Computed values

As measured, ScAu2 (I4/mmm) has a = 3.508, c = 8.725 Å (MoSi2 type).
Q: What does PBEsol give for ScAu2 (I4/mmm)?
A: The theoretical density is 13.63 g/cm^3, the average nearest-neighbor distance is 2.850 angstrom, the lattice constant a is 3.508 angstrom, the c-axis length is 8.691 angstrom and the mean bond length between the Sc site and its 10 nearest neighbours is 2.872 angstrom.

Task: estimate the PBEsol result for La2AuAgAl6 (P4mm, no. 99) (-1% uniaxial strain along [010]).
Answer: average volume per atom 20.5 A^3/atom

Task: estimate the PET-OMat-S (machine-learned potential) result for a 2D sheet of GeSe (germanium selenide) (remark: without LO-TO splitting).
Answer: highest phonon wavenumber at q = 0 (without LO–TO splitting) 232 cm^-1

Q: What does PBEsol give for Mn2SSe (P-6m2, no. 187) (+1% uniaxial strain along [1-100])?
A: The magnetization M is 0.00 μ_B/atom.

Q: What does PBE give for SnPbHf2O6 (Amm2, no. 38) (+1% biaxial strain in the (010) plane)?
A: The hole effective mass mh* harmonically averaged over directions is 0.619 m0.

Q: What does r2SCAN give for V6CN5 (P2/m, no. 10)?
A: The average volume per atom is 8.7 A^3/atom.

Task: estimate the RPBE result for FeCo2Ni (P4/mmm) (on the lattice of FePt2Ni).
Answer: DOS near EF (about ±0.2 eV) 1.639 states/eV per atom, Fermi velocity averaged over the Fermi surface 2.018 10⁵ m/s, spin polarisation near the Fermi level -78.93 % and maximum atom-resolved spin moment 2.868 μ_B

Q: What does mBJ give for PbZnS2 (P3m1)?
A: The me* is 0.60 m0.

Task: estimate the PBE+U result for Cr3Fe9O16 (Pmm2, no. 25).
Answer: magnetization M 0.00 μ_B/atom

Task: estimate the r2SCAN result for Na (sodium) (P63/mmc, no. 194).
Answer: DOS near EF (about ±0.2 eV) 0.456 states/eV per atom and Fermi velocity averaged over the Fermi surface 10.92 10⁵ m/s

In the lab, ZnCr2S4 (kalininite, Fd-3m) shows a density of 4.04 g/cm³. In the lab, ZnCr2S4 (spinel, Fd-3m) shows a = 9.92 Å.
Task: estimate the PBE result for spinel zinc thiochromite (no spin).
Answer: lattice constant a 9.778 angstrom, theoretical density 4.229 g/cm^3 and average nearest-neighbor distance 2.301 angstrom

Task: estimate the LDA result for Al4PAsSb2 (P1, no. 1).
Answer: me* 0.14 m0

Task: estimate the GW (G0W0@PBE) result for SrHF (F-43m) (-1.5% biaxial strain in the (001) plane).
Answer: theoretical energy band gap 7.36 eV

Task: estimate the HSE06@PBE result for Sr2PtTeO6 (I4/m, no. 87).
Answer: theoretical energy band gap 0.42 eV

Task: estimate the PBEsol result for HfZr3 (P63/mmc, no. 194) (+0.8% biaxial strain in the (0001) plane) (remark: doubtful).
Answer: E_strained − E_unstrained 1.632 meV per atom

Task: estimate the r2SCAN result for YAlO3 (yttrium orthoaluminate) (R32, no. 155) (remark: doubtful).
Answer: hole effective mass mh* harmonically averaged over directions 1.702 m0